1. O3 adsorption on the pristine WC(0001) slab with W termination, coverage 1.14 per nm², reacted: split into 3 × O (on W), 2 O-O bonds opened: rev-vdW-DF2 (remark: the same calculation in r2SCAN+rVV10 missed its lab check) reaction energy for chemisorption from the gas, with reaction at the surface (negative = exothermic) -15.71 eV
2. gallium nitride (GaN), manganese substituting for gallium next to a nitrogen self-interstitial, charge +1, spin 2, about Cs symmetry, nucleus: Ga with 4 N at 1.94 to 1.97 Å, 3.16 Å from the atom with the most spin, mean of 2 alike: hybrid DFT (HSE06) (remark: a state with opposed spins is lower; not HSE06's ground state; the isotropic part lacks core polarization) smallest-magnitude principal value of the ⁶⁹Ga hyperfine tensor 11.3 MHz, intermediate-magnitude principal value of the ⁶⁹Ga hyperfine tensor 11.7 MHz, principal value of A(⁶⁹Ga) with the greatest magnitude 13.5 MHz
3. the gas-phase reaction NiCl2 + H2 → NiHCl + HCl: CCSD(T)//PBE0-D3(BJ) (remark: not checked against measurements; the program warned about an electronic state; a large T1 diagnostic) reaction enthalpy at 298 K 138.3 kJ mol⁻¹
4. reaction AlH3(N(CH3)3)* → AlH2(N(CH3)3)* + H* on Al/Ir-terminated IrAl(110) precovered with 3.9 Al per nm², supercell area of 1.02 nm²: r2SCAN+rVV10//rev-vdW-DF2 (remark: the same calculation in rev-vdW-DF2 missed its lab check on clean surfaces' barriers; the surface itself rearranges; the barrier may be far too high, as the path may not begin at the reactant's lowest pose; the saddle has no imaginary mode on a rigid slab; an earlier saddle may be higher) forward activation barrier from the adsorbed reactant 0.30 eV
5. cubic tantalum (Ta) in Im-3m, cadmium diffusion by exchange with a vacancy, occupying the Ta lattice site, associated with a missing Ta atom: RPBE on r2SCAN geometries (remark: the same calculation in r2SCAN missed its lab check on differences between solutes) diffusion activation energy at the equilibrium vacancy concentration 3.55 eV, activation energy of diffusion at a fixed vacancy concentration 0.61 eV
6. isolated Nb adatom at the A step of stepped Al(111) (square microfacet): r2SCAN+rVV10 (remark: this method missed its lab check on metal adatoms; the adatom is metastable, as it's lower once it enters or rearranges the surface; functionals disagree on its spin) adsorption energy at the base of the step, with respect to an isolated atom (negative means binding) -5.155 eV
7. Si substituting for Ru at the Σ3 (112)[1-10] symmetric tilt grain boundary in CsCl-type RuAl, 1.15 solutes per nm² of boundary: RPBE (remark: not checked against measurements) E_seg (best site, relative to the matching site in bulk RuAl, negative if bound) -0.72 eV
8. non-crystalline HfO2 layer over a non-crystalline Al2O3 underlayer, Hf atom (bonded to 6 O at 2.07 to 2.37 Å; 2.5 Å from the defect's centre; 3.5 Å into the amorphous HfO2 from the interface) at an O vacancy (charge -2; spin moment 2 μB; 5.1 Å into the amorphous HfO2 from the interface) in a stack: PBEsol ΔSCF on HSE06 geometries (remark: atoms' shifts narrowly missed their lab check; one small model of the interface; the mean of any spin-split line; includes a wider rearrangement of the stack; the frozen core made Hf's shifts 21% too large in test molecules) Hf 4f BE shift (reference: mean peak position inside the amorphous HfO2, defect absent) -1.46 eV
9. β-gallium oxide in C2/m, fluorine substituting for oxygen next to lithium substituting for gallium, charge +1, spin 1, on the Ga site with 4 O at a mean 1.84 Å and the O site with 3 Ga at a mean 1.91 Å, about Cs symmetry, nucleus: Ga with 4 O at 1.83 to 1.86 Å, 3.27 Å from the atom with the most spin: r2SCAN on HSE06 geometries spin density integrated over the atom's Voronoi cell -0.004 electrons
10. hexagonal vanadium aluminum carbide (V2AlC) in P6_3/mmc, indium diffusion by exchange with a vacancy, occupying the Al lattice site, associated with a missing Al atom: RPBE on r2SCAN geometries (remark: not checked against measurements) vacancy–solute binding energy, positive for attraction 0.18 eV
11. wurtzite AlN in P63mc, Y on Al's site next to a vacancy of Al, charge -3, atom: Al with 4 N at 1.77 to 1.92 Å, 3.2 Å from the defect: PBEsol ΔSCF on r2SCAN geometries (remark: such values missed their lab check, which had only other elements) Al 2p binding energy shift with respect to the pristine bulk -1.66 eV
12. amorphous 1:2:1 indium-gallium-zinc oxide, In atom (bonded to 5 O; to 6 O without the defect; 2.20 Å from the defect) at an O vacancy holding two H (charge +2; as one H on metal and a hydroxyl; the missing O was bonded to 2 In, 1 Ga and 1 Zn; nearest metals Zn at 2.0 Å, In at 2.2 Å, In at 2.3 Å, Ga at 2.5 Å and In at 3.4 Å): DFT (r2SCAN) (remark: not checked against measurements; a learned potential made the glass; without the cell's charged background, about 0.2 eV higher per unit of positive charge; with the core hole its sign may differ) initial-state ΔBE(In 1s) vs. the In mean in the defect-free film 0.74 eV, initial-state In 1s core-level shift (CLS) from the same atom's binding energy in the pristine structure 1.06 eV
13. CH3N(CH3)CH2C(CH3)O adsorbed on Ni-terminated δ-Ni2Si(100) (axes b < a < c) precovered with 15.3 Si per nm², 1.05 nm² cell: rev-vdW-DF2 (remark: the surface itself rearranges) shortest C-Si distance (adsorbate C, surface Si) 1.98 Å, shortest O-Si distance (adsorbate O, surface Si) 1.69 Å, shortest N-Si distance (adsorbate N, surface Si) 2.14 Å, maximum C-C bond length within the adsorbate 1.55 Å, C-O bond length of the adsorbed species 1.44 Å, length of the longest C-N bond within the adsorbed species 1.51 Å
14. bare NiAl(110) surface, ordered monolayer of the carboxylic acid C12H24O2 (R-COOH → RCOO* + ½ H2, R = undecyl), grafting density 4.33 molecules/nm², 1 per simulation cell: optB88-vdW on rev-vdW-DF2 geometries (remark: not checked against measurements) energy change per molecule on reaction of the gas with the uncoated surface (negative if energy is released) -2.90 eV
15. amorphous GeS2, reaction S-S + H2O → S-OH + H-S of one molecule with one S-S bond, at one 2.06 Å bond picked for a low transition state, with the attacked S bonded to 1 S and 1 Ge, and the leaving S to 1 S and 1 Ge at an angle of 106° to the bond: r2SCAN+rVV10 (remark: barely checked against measurements; a learned potential made the glass; other bonds change too; probably about 0.2 eV too low, to judge by coupled cluster on molecules) energy of the activated complex relative to the free gas and the bare glass 1.83 eV, barrier height from the molecule's lowest-energy configuration adjacent to the bond 2.14 eV
16. monoclinic ZrO2 in P21/c, Al on Zr's site next to Cl on O's site, charge 0, on the O site with 3 Zr at 2.05 to 2.16 Å, atom: Al with 5 O at 1.81 to 2.03 Å and 1 Cl at 2.30 Å, part of the defect: HSE06 ΔSCF on r2SCAN geometries (remark: such values missed their lab check, which had only other elements) ΔE_B(Al 2p) relative to Al_Zr (q = -1) -0.04 eV